Computed values

Compound & Symmetry & Method & Result \\
\hline
Ti1 U1 & P6/mmm & r2SCAN & density 13.10 g/cm³; energy above competing phases 20 meV/atom; cohesive energy 5.13 eV/atom; states at Fermi level 1.11 per eV per atom \\
Ir7 Ni7 Se2 Ta4 & Immm & r²SCAN+rVV10 & energy of formation -0.52 eV/atom \\